VTi$_{3}$O$_{6}$ (#148), double counting: fixed, kelvin: 600 by r²SCAN+DMFT at 600 K with a fixed double counting, paramagnetic → DMFT gap in the paramagnetic phase 0.0 eV, largest long-time local moment (z component, paramagnetic DMFT) 2.18 μ_B, highest DMFT-calculated instantaneous local moment along the quantization axis 2.50 μ_B
V$_{2}$SiO$_{4}$ (#227), double counting: following, kelvin: 600 by r²SCAN+DMFT at 600 K, paramagnetic → DMFT gap in the paramagnetic phase 2.6 eV, largest long-time local moment (z component, paramagnetic DMFT) 2.87 μ_B, highest DMFT-calculated instantaneous local moment along the quantization axis 2.95 μ_B
NbMn2Co4Sb4 (P4/mmm), double counting: fixed, kelvin: 600 by r²SCAN+DMFT at 600 K with a fixed double counting, paramagnetic → DMFT gap in the paramagnetic phase 0.0 eV, largest long-time local moment (z component, paramagnetic DMFT) 3.88 μ_B, highest DMFT-calculated instantaneous local moment along the quantization axis 3.98 μ_B
Rh$_{3}$Mn$_{4}$Te$_{4}$ (#215), double counting: fixed, kelvin: 600 by r²SCAN+DMFT at 600 K with a fixed double counting, paramagnetic → DMFT gap in the paramagnetic phase 0.0 eV, largest long-time local moment (z component, paramagnetic DMFT) 4.02 μ_B, highest DMFT-calculated instantaneous local moment along the quantization axis 4.11 μ_B
Mg2Cu3Si-type Co$_{3}$Mn$_{2}$Ge, double counting: fixed, kelvin: 600 by r²SCAN+DMFT at 600 K with a fixed double counting, paramagnetic → DMFT gap in the paramagnetic phase 0.0 eV, largest long-time local moment (z component, paramagnetic DMFT) 3.54 μ_B, highest DMFT-calculated instantaneous local moment along the quantization axis 3.71 μ_B
perovskite CdVO3 (Pnma), u: 8.0, double counting: following, kelvin: 600 by r²SCAN+DMFT at 600 K with U = 8 eV, paramagnetic → DMFT gap in the paramagnetic phase 0.0 eV, largest long-time local moment (z component, paramagnetic DMFT) 1.00 μ_B, highest DMFT-calculated instantaneous local moment along the quantization axis 1.51 μ_B
V$_{12}$Li$_{5}$O$_{30}$ (#12), double counting: following, kelvin: 600 by r²SCAN+DMFT at 600 K, paramagnetic → DMFT gap in the paramagnetic phase 0.0 eV
VLu$_{2}$N$_{2}$S$_{2}$ (#142), double counting: fixed, kelvin: 600 by r²SCAN+DMFT at 600 K with a fixed double counting, paramagnetic → DMFT gap in the paramagnetic phase 0.0 eV
RuReSiO8 (C2221), u: 8.0, double counting: following, kelvin: 600 by r²SCAN+DMFT at 600 K with U = 8 eV, paramagnetic → DMFT gap in the paramagnetic phase 0.0 eV, highest DMFT-calculated instantaneous local moment along the quantization axis 2.36 μ_B
Co6GeSi (Pmmn), double counting: fixed, kelvin: 600 by r²SCAN+DMFT at 600 K with a fixed double counting, paramagnetic → DMFT gap in the paramagnetic phase 0.0 eV
PtNi$_{6}$Ge (#225), double counting: fixed, kelvin: 600 by r²SCAN+DMFT at 600 K with a fixed double counting, paramagnetic → DMFT gap in the paramagnetic phase 0.0 eV
Gd2V2O2Se3 (P63/mmc), double counting: following, kelvin: 600 by r²SCAN+DMFT at 600 K, paramagnetic → DMFT gap in the paramagnetic phase 1.8 eV, largest long-time local moment (z component, paramagnetic DMFT) 2.94 μ_B, highest DMFT-calculated instantaneous local moment along the quantization axis 3.05 μ_B
CuAl2-type diiron boride, double counting: fixed, kelvin: 600 by r²SCAN+DMFT at 600 K with a fixed double counting, paramagnetic → DMFT gap in the paramagnetic phase 0.0 eV [observed: Fe2B (I4/mcm): band gap = 0 eV (a metal, no gap)]
RuCoSr$_{2}$O$_{6}$ (#127), double counting: fixed, kelvin: 1200 by PBEsol+DMFT at 1200 K with a fixed double counting, paramagnetic → DMFT gap in the paramagnetic phase 0.0 eV, largest long-time local moment (z component, paramagnetic DMFT) 2.16 μ_B, highest DMFT-calculated instantaneous local moment along the quantization axis 2.42 μ_B
MnTaSi (#62), double counting: fixed, kelvin: 600 by r²SCAN+DMFT at 600 K with a fixed double counting, paramagnetic → DMFT gap in the paramagnetic phase 0.0 eV, highest DMFT-calculated instantaneous local moment along the quantization axis 2.28 μ_B
ZnCo$_{2}$Ta (#225), double counting: fixed, kelvin: 600 by r²SCAN+DMFT at 600 K with a fixed double counting, paramagnetic → DMFT gap in the paramagnetic phase 0.0 eV
Mn2Co4AlAs (I41/amd), double counting: fixed, kelvin: 600 by r²SCAN+DMFT at 600 K with a fixed double counting, paramagnetic → DMFT gap in the paramagnetic phase 0.0 eV, largest long-time local moment (z component, paramagnetic DMFT) 3.34 μ_B, highest DMFT-calculated instantaneous local moment along the quantization axis 3.54 μ_B
ThCo$_{2}$KN$_{2}$ (#132), double counting: following, kelvin: 600 by r²SCAN+DMFT at 600 K, paramagnetic → DMFT gap in the paramagnetic phase 0.0 eV, largest long-time local moment (z component, paramagnetic DMFT) 1.30 μ_B, highest DMFT-calculated instantaneous local moment along the quantization axis 1.74 μ_B
Fe2Pt (I4/mmm), double counting: fixed, kelvin: 600 by r²SCAN+DMFT at 600 K with a fixed double counting, paramagnetic → DMFT gap in the paramagnetic phase 0.0 eV
MnScP (#62), double counting: fixed, kelvin: 600 by r²SCAN+DMFT at 600 K with a fixed double counting, paramagnetic → DMFT gap in the paramagnetic phase 0.0 eV, highest DMFT-calculated instantaneous local moment along the quantization axis 2.64 μ_B
Ti$_{4}$BaO$_{6}$ (#123), double counting: following, kelvin: 600 by r²SCAN+DMFT at 600 K, paramagnetic → DMFT gap in the paramagnetic phase 0.0 eV, mass renormalisation factor within DMFT 1.31
Pt$_{3}$Ni$_{2}$Mn (#65), double counting: fixed, kelvin: 600 by r²SCAN+DMFT at 600 K with a fixed double counting, paramagnetic → DMFT gap in the paramagnetic phase 0.0 eV, largest long-time local moment (z component, paramagnetic DMFT) 3.80 μ_B, highest DMFT-calculated instantaneous local moment along the quantization axis 3.91 μ_B
MnAs (manganese arsenide) (#194), double counting: fixed, kelvin: 600 by r²SCAN+DMFT at 600 K with a fixed double counting, paramagnetic → DMFT gap in the paramagnetic phase 0.0 eV, largest long-time local moment (z component, paramagnetic DMFT) 3.50 μ_B, highest DMFT-calculated instantaneous local moment along the quantization axis 3.66 μ_B